First-principles data

Crystal & Symmetry & Theory & Result \\
\hline
Sr$_2$Au$_4$SnSi$_3$ & P$\bar{4}$m2 & DFT (r2SCAN) & formation energy -0.50 eV/atom \\
TiIr$_2$Pt & P4/mmm & DFT (r2SCAN) & real permittivity ε′ at 633 nm 25; imaginary part of the dielectric constant at a wavelength of 633 nm 51 \\
Pd$_2$InGe & P2$_1$/m & DFT (r2SCAN) & minimum palladium–germanium bond distance d$_{min}$ 2.52 Å; minimum palladium–indium bond distance d$_{min}$ 2.80 Å \\
Sb$_2$Se & P1 & r2SCAN+rVV10 & CB effective mass m$_n$* within the layers 0.31 m0; electron DOS effective mass 0.42 m0; N$_c$ at 300 K 6.8e+18 cm^-3; CB1–CB2 separation 0.57 eV; hole mass 0.28 m0; in-plane hole effective mass m*$_h$,∥ 0.44 m0 \\
BaMgRhAl2 & P4/mmm & DFT (r2SCAN) & average Ba Bader charge 0.95 e; average Mg Bader charge 1.34 e; average Rh Bader charge -4.35 e; average Al Bader charge 1.03 e \\
Au5Cd8 & I-43m & DFT (r2SCAN) & formation energy -0.16 eV/atom \\
MgB$_2$O(OH)$_6$ & P4$_2$/n & DFT (r2SCAN) & B/G 1.41; longitudinal speed of sound 6.90 km/s; shear sound velocity 4.17 km/s; Debye sound velocity v$_D$ 4.61 km/s; T$_{Debye}$ 706 K; minimal lattice thermal conductivity (k$_{min}$) 2.2 W m⁻¹ K⁻¹ \\
Ba$_2$YBi$_2$ & Ibam & hybrid DFT (HSE06) & calculated bandgap energy 0.00 eV \\
TcSbO$_2$F$_8$ & P2$_1$/c & hybrid DFT (HSE06) & calculated bandgap energy 5.02 eV \\
K3Sr2UTe6 & #12 & r2SCAN+rVV10 shifted to the HSE06 gap & calculated E$_{onset}$ − E$_g$ 0.06 eV; direct absorption onset at α = 10 μm⁻¹ 1.72 eV; absorption coefficient at 589 nm from direct transitions 7.9 per μm; ideal solar cell efficiency η (thickness L = 0.5 μm, direct absorption) 29.9 % \\
Ti4In2BN & P-3m1 & DFT (r2SCAN) & plasma energy ħω_p 3.14 eV; square root of the mean-square Fermi velocity 3.32 ×10⁵ m/s; λ × ρ$_0$ 18.2 ×10⁻¹⁶ Ω m²; smallest principal plasma frequency 2.04 eV; maximum plasma energy ħω_p 3.57 eV; ρλ product along the best axis 14.0 ×10⁻¹⁶ Ω m² \\
ScRhAu$_4$ & C2/m & DFT (r2SCAN) & reflectance at a wavelength of 450 nm 50 %; reflectance at a wavelength of 550 nm 53 %; reflectance at a wavelength of 633 nm 54 %; reflectance at a wavelength of 650 nm 53 % \\
SrLa5Al3 & P63/mcm & DFT (r2SCAN) & Sr 4d partial density of states at the Fermi level per eV per Sr atom 0.21; La 5d partial density of states at the Fermi level per eV per La atom 1.21; La 4f partial density of states at the Fermi level per eV per La atom 0.12; Al 3p partial density of states at the Fermi level per eV per Al atom 0.36 \\
BaCaAl$_4$O$_8$ & P$\bar{3}$1m & DFT (r2SCAN) & V/N 12.8 A^3/atom \\
YMgRhIn$_3$ & Pmma & DFT (r2SCAN) & Y 4d partial density of states at the Fermi level per eV per Y atom 0.55; Rh 4d partial density of states at the Fermi level per eV per Rh atom 0.28; In 5s partial density of states at the Fermi level per eV per In atom 0.024; In 5p partial density of states at the Fermi level per eV per In atom 0.30 \\
NaCeTeSe & R3m & r2SCAN+rVV10 & formation energy -1.75 eV/atom \\
Ba$_5$Sr$_2$Au$_4$ & C2/m & DFT (r2SCAN) & avg. Bader vol. (Ba) 36.5 Å3; avg. Bader vol. (Sr) 26.2 Å3; avg. Bader vol. (Au) 50.4 Å3 \\
Ti$_4$Nb$_2$C$_3$S$_3$ & C2/c & DFT (r2SCAN) & stiffness coefficient c$_{44}$ 151 GPa; stiffness coefficient c$_{55}$ 152 GPa; stiffness coefficient c$_{66}$ 128 GPa; stiffness coefficient c$_{15}$ 0.0 GPa; stiffness coefficient c$_{25}$ -0.1 GPa; stiffness coefficient c$_{35}$ 0.0 GPa \\
CsPbDyI$_6$ & P312 & r2SCAN+rVV10 shifted to the HSE06 gap & refractive index n (λ → ∞) 2.01; ion-clamped dielectric constant 4.05; refractive index at a wavelength of 589 nm 2.11; birefringence Δn at long wavelengths 0.041; birefringence Δn at 589 nm 0.059; Abbe number V$_d$ 14 \\
TaNb3Te8 & P-6m2 & r2SCAN+rVV10 & minimum niobium–tellurium bond distance d$_{min}$ 2.80 Å; minimum tantalum–tellurium bond distance d$_{min}$ 2.80 Å \\
ZrPt$_5$P & P4/mmm & DFT (r2SCAN) & bulk modulus 229 GPa \\
C16H13ClO3 & P-1 & r2SCAN+rVV10 shifted to the HSE06 gap & direct absorption onset at α = 1 μm⁻¹ 3.40 eV; calculated E$_{onset}$ − E$_g$ 0.10 eV; direct absorption onset at α = 10 μm⁻¹ 3.44 eV; absorption coefficient at 589 nm from direct transitions 0.00 per μm; ideal solar cell efficiency η (thickness L = 0.5 μm, direct absorption) 1.4 % \\
SrNiCuGa & R3m & DFT (r2SCAN) & reflectance at a wavelength of 450 nm 48 %; reflectance at a wavelength of 550 nm 50 %; reflectance at a wavelength of 633 nm 54 %; reflectance at a wavelength of 650 nm 56 % \\
CaMn$_3$O$_6$ & Cmc2$_1$ & r2SCAN+U & formation energy -2.19 eV/atom \\
FePt$_8$ & I4/mmm & DFT (r2SCAN) & V/N 15.0 A^3/atom \\
Ta$_5$Nb$_2$Pt & C2/m & DFT (r2SCAN) & average Ta Bader charge 0.17 e; average Nb Bader charge 0.32 e; average Pt Bader charge -1.49 e \\
LiBaPuS$_3$ & P2$_1$/m & r2SCAN+rVV10 & electron DOS effective mass 3.0 m0; N$_c$ at 300 K 1.3e+20 cm^-3; gap to the next-higher conduction band in the same spin channel 0.00 eV; separation between the spin-up and spin-down conduction band minima 0.36 eV; hole mass 0.89 m0; m$_h$* (DOS) 0.95 m0 \\
HfCuAl$_2$ & Cmcm & DFT (r2SCAN) & Im ε$_{inter}$ at ħω = 0.5 eV 47; Im ε$_{inter}$ at ħω = 0.75 eV 47; Im ε$_{inter}$ at ħω = 1 eV 36; Im ε$_{inter}$ at ħω = 1.25 eV 26; Im ε$_{inter}$ at ħω = 1.5 eV 23; Im ε$_{inter}$ at ħω = 2 eV 17 \\
Sc$_3$Rh$_2$ & P4/mmm & DFT (r2SCAN) & abs. cross section per particle volume (small sphere in water, 400–700 nm) 22 μm²/μm³; abs. cross section per particle volume (small sphere in water, 700–1350 nm) 6.5 μm²/μm³ \\
YMg$_3$Pt$_2$ & C2/m & DFT (r2SCAN) & avg. Bader vol. (Y) 15.9 Å3; avg. Bader vol. (Mg) 7.9 Å3; avg. Bader vol. (Pt) 41.9 Å3 \\
Na$_3$HBrCl & P2$_1$/m & hybrid DFT (HSE06) & calculated lowest direct bandgap 3.89 eV; calculated energy gap including spin-orbit interaction 3.88 eV \\
defect chalcopyrite zinc gallium telluride & - & r2SCAN+rVV10 shifted to the HSE06 gap & calculated E$_{onset}$ − E$_g$ 0.28 eV; direct absorption onset at α = 10 μm⁻¹ 2.65 eV; absorption coefficient at 589 nm from direct transitions 1.3 per μm; ideal solar cell efficiency η (thickness L = 0.5 μm, direct absorption) 17.5 % \\